| Formula | System | Method | Remark | Near-Fermi-level density of states (DOS, window half-width ≈ 0.2 eV) [states/eV per atom] |
|---|---|---|---|---|
| rock-salt InN | (001) facet, slab thickness = 16.3 Å | DFT (LDA) | doubtful | 0.070 |
| CaMg | (11-20) film, about 7 Å thick ({110} on the underlying cubic axes), with Li for the outermost Ca | DFT (LDA) | - | 0.878 |